First-principles data

tetragonal Ti2CN (No. 141), interstitial B diffusion, direction of maximum diffusivity, which lies in the (001) plane by PBEsol + harmonic transition-state theory on rescaled r²SCAN geometries and vibrations (remark: not checked against measurements; most of the impurity would be trapped at vacancies, so a measured diffusivity would be lower) -> log₁₀ D (D in m²/s) at 100 °C -24.7, log₁₀ D (D in m²/s) at 400 °C -16.7, log₁₀ D (D in m²/s) at 800 °C -13.0, diffusion E_a (local Arrhenius slope, 400 °C) 1.33 eV, log10 of the diffusion pre-exponential factor D_0 (m²/s) at 400 °C -6.8
cubic Dy2O3, N incorporated on the O sublattice (NO) by r²SCAN with HSE06 band edges (remark: a further charge may be stable; this method missed its lab check) -> highest stable defect charge state 4 e
alpha-cristobalite SiO2 (101) surface carrying 4.9 × 10¹⁴ single silanols/cm², band of the symmetric B-O stretch of OH bonded to B (mixed with the Si-O stretch of O bonded to B and Si; motion of the slab's own bonds; one mode per cell) at the reacting site before the step B-O-H* + HfCl4 → B-O-HfCl3* + HCl (earlier: BCl3 binds at O-H and loses Cl as HCl, then H2O replaces the grafted group's Cl with OH, releasing HCl (twice)), 1.6 nm² supercell by rev-vdW-DF2 (remark: such values missed their lab check in r2SCAN+rVV10; less sure, as it couples to atoms that were held) -> band position (harmonic approximation) 733 cm-1
4H-SiC (No. 186), interstitial F next to Mg incorporated on the Si sublattice (F_i–Mg_Si), k configuration on the Si sublattice, M(q = +1) = 2 μ_B, M(q = 0) = 1 μ_B by hybrid DFT (HSE06) (remark: the spin is unsure; such values missed their lab check) -> E_rel (q = +1, from the q = 0 geometry) 0.34 eV, Huang–Rhys factor on the q = +1 potential energy surface, starting from the q = 0 structure 10, energy of the effective phonon mode at charge +1, 1D configuration coordinate for the +1/0 transition 26 meV, E_rel (q = 0, from the q = +1 geometry) 0.41 eV, Huang–Rhys factor on the q = 0 potential energy surface, starting from the q = +1 structure 11, energy of the effective phonon mode at charge 0, 1D configuration coordinate for the +1/0 transition 30 meV
amorphous In-Ga-O with In:Ga = 2:1, O atom (neighbours In at 2.02 Å (which has 5 O), In at 2.05 Å (5 O), In at 2.19 Å (6 O); 2.14 Å from the defect) at an O vacancy (charge +2; the missing O was bonded to 4 In; nearest metals In at 2.3 Å, In at 2.3 Å, In at 2.5 Å, In at 2.7 Å and Ga at 3.8 Å), broadening width 1 eV, energies corrected to reproduce the experimental peak in ZnO by r²SCAN with a full core hole (remark: not checked against measurements; a learned potential made the glass) -> O K-edge absorption intensity at the top of peak 1 of 3 (as a cross section) 1.07 Mb, O K-edge XAS peak cross-section (peak 2 of 3) 0.62 Mb, absolute height of the 3rd of 3 oxygen K-edge absorption peaks 0.54 Mb
GaF3 + GeH2 → Ga(GeH2F)F2 (insertion, gas phase) by ωB97X-D3(BJ) -> d(Ga–F) of the broken bond in the product 3.35 Å, product Mayer bond order for the broken gallium–fluorine bond 0.03, r_Ga–Ge (new bond, product geometry) 2.41 Å, MBO of the newly formed Ga–Ge bond in the product 0.93, r_Ge–F (new bond, product geometry) 1.75 Å, MBO of the newly formed Ge–F bond in the product 0.92
HF-loaded (1.9 per nm²) GaN(0001) with 75 % F coverage relative to top-layer Ga, surface unit cell of 1.05 nm² by HSE06//r²SCAN+rVV10 (remark: a rebuilt layer, which a real surface needn't reach; the polar slab has an unscreened field) -> highest occupied state of the slab's upper half relative to the vacuum level -8.23 eV, lowest unoccupied state in the upper half of the slab, referenced to the vacuum level -4.19 eV
zircon (ZrSiO4), La incorporated on the Zr sublattice next to La incorporated on the Zr sublattice (LaZr–LaZr), charge -1, spin 1/2, about Cs symmetry, nucleus: Zr with 8 O at 2.08 to 2.32 Å, 4.53 Å from the atom with the most spin by hybrid DFT (HSE06) (remark: the isotropic part lacks core polarization) -> ⁹¹Zr anisotropic hyperfine coupling constant b (A∥ = a + 2b) -2.78 MHz